First-principles data

At the transition-state theory on r2SCAN+rVV10 level, the reaction Hf(NEtMe)4 → Hf(NEtMe)3* + NEtMe* (Hf(NEtMe)4 = tetrakis(ethylmethylamido)hafnium) at a full inhibitor layer of pyridine (bound by pyridine → pyridine*; 2.5 per nm²) on Ru (0001), bare (1.57 nm² cell, gas at 10 Pa) (remark: not checked against measurements; an unconfirmed saddle; the inhibitors move aside, over an unknown barrier; the product can fall back, so it assumes a further step that takes 1 s; with estimated vibrations) shows a log10 of the net rate per site in s⁻¹, ignoring competing reactions (150 °C) of -9.3, a log10 of the net rate per site in s⁻¹, ignoring competing reactions (250 °C) of -11.0 and a log10 of the net rate per site in s⁻¹, ignoring competing reactions (350 °C) of -12.4.

At the transition-state theory on r2SCAN+rVV10 level, the reaction Mo(CO)6 → Mo(CO)5* + CO at a full inhibitor layer of ethanol (bound by EtOH + OH* → C2H5O* + H2O; 5.4 per nm²), less one molecule per cell, on amorphous Al2O3 with 7.2×10¹⁴ OH/cm² (1.11 nm² cell, gas at 10 Pa) (remark: not checked against measurements; an unconfirmed saddle; one patch of a glass that a learned potential made; the separated products may be too high; the slab has a lower form; with estimated vibrations) shows a log10 of the net rate per site in s⁻¹, ignoring competing reactions (150 °C) of -31.4, a log10 of the net rate per site in s⁻¹, ignoring competing reactions (250 °C) of -25.5 and a log10 of the net rate per site in s⁻¹, ignoring competing reactions (350 °C) of -21.4.